First-principles data

- Al2Pt (P4/mmm): revPBE bulk modulus 124 GPa
- Zr2SrBaO6 (Amm2), uniaxially strained by +1.5% along [010]: PBEsol harmonic average of the effective mass of holes over crystal directions 1.270 m_0, strain energy per atom 2.128 meV/atom, uniaxial stress (tension positive) 3.315 GPa